First-principles data

Formula; System; Functional; Remark; Result
binding of C2H8N2 to [In(H2O)6]³⁺ in water to give [In(C2H8N2)(H2O)4]³⁺ and 2 H2O; ligand, in any protonation state: ethylenediamine; ωB97M-V/SMD//B3LYP-D4 with 12 explicit outer waters plus a DLPNO-CCSD(T) correction found without them; "the same calculation in ωB97M-V/SMD missed its lab check; the method's mean absolute error on like measurements is 2.3 log units; a structure keeps a stray imaginary mode"; log10 of the stability constant at 25 °C 13.8
reaction [In(H2O)6]³⁺ + C5H5N ⇌ [In(C5H5N)(H2O)5]³⁺ + H2O in aqueous solution; ligand, in any protonation state: pyridine; ωB97M-V/SMD//B3LYP-D4 with no outer waters; "this method missed its lab check; the method's mean absolute error on like measurements is 8.1 log units"; "log10 of the stability constant at 25 °C 4.3; ΔG°_rxn(25 °C) -24.4 kJ/mol"
NH3 binding to [Co(H2O)6]²⁺ in water (giving [Co(NH3)(H2O)5]²⁺ + H2O); -; ωB97M-V/SMD//B3LYP-D4 with no outer waters; "this method missed its lab check; the method's mean absolute error on like measurements is 8.1 log units"; "log10 of the stability constant at 25 °C 4.8; ΔG°_rxn(25 °C) -27.5 kJ/mol"
ligand exchange reaction [Ga(H2O)6]³⁺ + NO3⁻ → [Ga(NO3)(H2O)5]²⁺ + H2O in water; ligand, in any protonation state: nitrate; DLPNO-CCSD(T)/CBS//B3LYP-D4 plus ωB97M-V/SMD solvation with no outer waters; "the same calculation in ωB97M-V/SMD missed its lab check; the method's mean absolute error on like measurements is 9.5 log units"; log10 of the stability constant at 25 °C 4.3
the aqueous equilibrium [Mg(H2O)6]²⁺ + C2H4NO2⁻ ⇌ [Mg(C2H4NO2)(H2O)4]⁺ + 2 H2O; ligand, in any protonation state: glycinate; PBE0-D3(BJ)/SMD//B3LYP-D4 with no outer waters; "the same calculation in ωB97M-V/SMD missed its lab check; the method's mean absolute error on like measurements is 8.8 log units"; log10 of the stability constant at 25 °C 9.2
Cl⁻ coordination to aqueous [PtCl3(H2O)]⁻ that releases H2O and forms [PtCl4]²⁻; -; ωB97M-V/C-PCM//B3LYP-D4 with no outer waters; the same calculation in ωB97M-V/SMD missed its lab check; log10 of the stability constant at 25 °C 5.4
[Cu(H2O)4]⁺(aq) + CO3²⁻(aq) ⇌ [Cu(CO3)(H2O)]⁻(aq) + 3 H2O; ligand, in any protonation state: carbonate; PBE0-D3(BJ)/SMD//B3LYP-D4 with 12 explicit outer waters; "the same calculation in ωB97M-V/SMD missed its lab check; the method's mean absolute error on like measurements is 2.2 log units"; log10 of the stability constant at 25 °C 6.5
complexation reaction [HfCl4(H2O)2] + Cl⁻ ⇌ [HfCl5(H2O)]⁻ + H2O in aqueous solution; -; ωB97M-V/C-PCM//B3LYP-D4 with no outer waters; the same calculation in ωB97M-V/SMD missed its lab check; log10 of the stability constant at 25 °C 5.3
aqueous-phase reaction [Mn(NH3)(H2O)6]²⁺ + NH3 → [Mn(NH3)2(H2O)4]²⁺ + 2 H2O; -; ωB97M-V/SMD//B3LYP-D4 with no outer waters; "this method missed its lab check; the method's mean absolute error on like measurements is 8.1 log units"; "log10 of the stability constant at 25 °C 7.7; ΔG°_rxn(25 °C) -43.8 kJ/mol"
[Au(H2O)2]⁺(aq) + NH3(aq) ⇌ [Au(NH3)(H2O)]⁺(aq) + H2O; -; ωB97M-V/SMD//B3LYP-D4 with 12 explicit outer waters plus a DLPNO-CCSD(T) correction found without them; "the same calculation in ωB97M-V/SMD missed its lab check; the method's mean absolute error on like measurements is 2.3 log units"; log10 of the stability constant at 25 °C 10.6
ligand exchange reaction [Ru(H2O)6]³⁺ + H2PO4⁻ → [Ru(H2PO4)(H2O)5]²⁺ + H2O in water; ligand, in any protonation state: phosphate; PBE0-D3(BJ)/SMD//B3LYP-D4 with no outer waters; "the same calculation in ωB97M-V/SMD missed its lab check; the method's mean absolute error on like measurements is 8.8 log units"; log10 of the stability constant at 25 °C 12.3
[TiCl3(H2O)3]⁺ + Cl⁻ ⇌ [TiCl4(H2O)2] + H2O in water; -; ωB97M-V/SMD//B3LYP-D4 with no outer waters; "this method missed its lab check; the method's mean absolute error on like measurements is 8.1 log units"; "log10 of the stability constant at 25 °C 10.8; ΔG°_rxn(25 °C) -61.5 kJ/mol"
reaction [Cu(H2O)6]²⁺ + C4H2O4²⁻ ⇌ [Cu(C4H2O4)(H2O)3] + 3 H2O in aqueous solution; ligand, in any protonation state: maleate; LC-ωPBE-D3(BJ)/SMD//B3LYP-D4 with no outer waters; "the same calculation in ωB97M-V/SMD missed its lab check; the method's mean absolute error on like measurements is 8.8 log units"; log10 of the stability constant at 25 °C 18.2
complexation equilibrium [Co(H2O)6]²⁺ + NCS⁻ ⇌ [Co(NCS)(H2O)5]⁺ + H2O in water; ligand, in any protonation state: thiocyanate; ωB97M-V/C-PCM//B3LYP-D4 with no outer waters; the same calculation in ωB97M-V/SMD missed its lab check; log10 of the stability constant at 25 °C 6.2
formation of [Co(C3H6NO2)(H2O)4]⁺ from [Co(H2O)6]²⁺ and C3H6NO2⁻ with release of 2 H2O in aqueous solution; ligand, in any protonation state: L-alaninate; ωB97M-V/SMD//B3LYP-D4 with 12 explicit outer waters; "this method missed its lab check; the method's mean absolute error on like measurements is 1.8 log units"; "log10 of the stability constant at 25 °C 7.9; ΔG°_rxn(25 °C) -45.3 kJ/mol"
complexation equilibrium [Cu(H2O)4]⁺ + C3H3N2⁻ ⇄ [Cu(C3H4N2)(OH)] + 3 H2O in water; ligand, in any protonation state: imidazole; ωB97M-V/SMD//B3LYP-D4 with no outer waters; "this method missed its lab check; the method's mean absolute error on like measurements is 8.1 log units"; "log10 of the stability constant at 25 °C 18.1; ΔG°_rxn(25 °C) -103.4 kJ/mol"
complexation reaction [ScF3(H2O)3] + F⁻ ⇌ [ScF4(H2O)2]⁻ + H2O in aqueous solution; -; ωB97M-V/C-PCM//B3LYP-D4 with no outer waters; the same calculation in ωB97M-V/SMD missed its lab check; log10 of the stability constant at 25 °C 15.9
[Ga(H2O)6]³⁺(aq) + F⁻(aq) ⇌ [GaF(H2O)5]²⁺(aq) + H2O; -; ωB97M-V/SMD//B3LYP-D4 with no outer waters; "this method missed its lab check; the method's mean absolute error on like measurements is 8.1 log units"; "log10 of the stability constant at 25 °C 23.6; ΔG°_rxn(25 °C) -134.5 kJ/mol"
aqueous equilibrium [MnF3(H2O)3]⁻ + F⁻ ⇌ [MnF4]²⁻ + 3 H2O; -; r²SCAN-D4/SMD//B3LYP-D4 with no outer waters; "the same calculation in ωB97M-V/SMD missed its lab check; the method's mean absolute error on like measurements is 8.8 log units"; log10 of the stability constant at 25 °C 11.7
the aqueous equilibrium [Ni(H2O)6]²⁺ + C9H6NO⁻ ⇌ [Ni(C9H6NO)(H2O)4]⁺ + 2 H2O; ligand, in any protonation state: 8-hydroxyquinolinate; r²SCAN-D4/SMD//B3LYP-D4 with 12 explicit outer waters; "the same calculation in ωB97M-V/SMD missed its lab check; the method's mean absolute error on like measurements is 1.9 log units"; log10 of the stability constant at 25 °C 13.6
reaction [Bi(NH3)5(H2O)2]³⁺ + NH3 ⇌ [Bi(NH3)6(H2O)]³⁺ + H2O in aqueous solution; -; ωB97M-V/SMD//B3LYP-D4 with no outer waters; "this method missed its lab check; the method's mean absolute error on like measurements is 8.1 log units"; "log10 of the stability constant at 25 °C 0.8; ΔG°_rxn(25 °C) -4.8 kJ/mol"
[La(H2O)9]³⁺(aq) + HO2⁻(aq) ⇌ [La(HO2)(H2O)7]²⁺(aq) + 2 H2O; ligand, in any protonation state: peroxide; ωB97M-V/SMD//B3LYP-D4 with 12 explicit outer waters; "this method missed its lab check; the method's mean absolute error on like measurements is 1.8 log units"; "log10 of the stability constant at 25 °C 3.8; ΔG°_rxn(25 °C) -21.9 kJ/mol"
reaction [Bi(H2O)8]³⁺ + NH3 ⇌ [Bi(NH3)(H2O)7]³⁺ + H2O in aqueous solution; -; ωB97M-V/SMD//B3LYP-D4 with 12 explicit outer waters; "this method missed its lab check; the method's mean absolute error on like measurements is 1.8 log units"; "log10 of the stability constant at 25 °C 6.0; ΔG°_rxn(25 °C) -34.5 kJ/mol"
ligand exchange reaction [Cr(H2O)6]³⁺ + HO2⁻ → [Cr(HO2)(H2O)5]²⁺ + H2O in water; ligand, in any protonation state: peroxide; ωB97M-V/C-PCM//B3LYP-D4 with no outer waters; the same calculation in ωB97M-V/SMD missed its lab check; log10 of the stability constant at 25 °C 34.1